DFT results

Compound; Space group; Functional; Result
Zr3NiIr2InGa2; Amm2; DFT-r2SCAN; "first-neighbor distance r(Ni–Ga) 2.47 Å; first-neighbor distance r(Ni–In) 2.62 Å; first-neighbor distance r(Zr–Ni) 2.69 Å; first-neighbor distance r(Zr–Ir) 2.72 Å"
RbTl2AsBr6; R-3; r²SCAN+rVV10; "first-neighbor distance r(As–Br) 2.65 Å; first-neighbor distance r(Tl–Br) 3.31 Å; first-neighbor distance r(Rb–Br) 3.32 Å"
CeHo5N6; C2/m; DFT-r2SCAN; "first-neighbor distance r(Ce–N) 2.43 Å; first-neighbor distance r(Ho–N) 2.43 Å"
C24H28O11S2; C2; r²SCAN+rVV10; "first-neighbor distance r(C–H) 1.08 Å; first-neighbor distance r(C–O) 1.21 Å; shortest C–C distance 1.39 Å; first-neighbor distance r(O–S) 1.43 Å"
CoNi; I41/amd; DFT-r2SCAN; "shortest Co–Co distance 2.45 Å; first-neighbor distance r(Co–Ni) 2.45 Å"
Fe2Ni8Rh; C2/m; DFT-r2SCAN; "first-neighbor distance r(Fe–Ni) 2.44 Å; shortest Ni–Ni distance 2.46 Å; first-neighbor distance r(Fe–Rh) 2.53 Å"
TlGeClF2; P21/m; r²SCAN+rVV10; "first-neighbor distance r(Ge–F) 1.83 Å; first-neighbor distance r(Ge–Cl) 2.42 Å; first-neighbor distance r(Tl–F) 2.79 Å"
CrAmI6; C2/m; r²SCAN+U+rVV10; "first-neighbor distance r(Cr–I) 2.77 Å; first-neighbor distance r(Am–I) 3.07 Å"
LiGaSiO4; R3; DFT-r2SCAN; "first-neighbor distance r(Si–O) 1.62 Å; first-neighbor distance r(Ga–O) 1.83 Å; first-neighbor distance r(Li–O) 1.92 Å"
Na2SrThCl8; P2/m; r²SCAN+rVV10; "first-neighbor distance r(Na–Cl) 2.68 Å; first-neighbor distance r(Th–Cl) 2.68 Å; first-neighbor distance r(Sr–Cl) 2.77 Å"
K2YbHgF6; C2; DFT-r2SCAN; "first-neighbor distance r(Yb–F) 2.14 Å; first-neighbor distance r(Hg–F) 2.50 Å; first-neighbor distance r(K–F) 2.62 Å"
Ni9ZnSn2; P4/mmm; DFT-r2SCAN; "shortest Ni–Ni distance 2.48 Å; first-neighbor distance r(Ni–Zn) 2.48 Å; first-neighbor distance r(Ni–Sn) 2.59 Å"
Nb2SiTe4; P2/m; r²SCAN+rVV10; "first-neighbor distance r(Nb–Si) 2.72 Å; first-neighbor distance r(Si–Te) 2.72 Å; first-neighbor distance r(Nb–Te) 2.88 Å"
Hf3FeZn; Fmmm; DFT-r2SCAN; "shortest Zn–Zn distance 2.31 Å; first-neighbor distance r(Hf–Fe) 2.54 Å"
Ti6VNi5; P2/m; DFT-r2SCAN; "first-neighbor distance r(Ti–Ni) 2.49 Å; first-neighbor distance r(Ti–V) 2.66 Å"
ordered Ag3In0.5Ga0.5; R-3; DFT-r2SCAN; "first-neighbor distance r(Ag–Ga) 2.74 Å; first-neighbor distance r(Ag–In) 2.85 Å"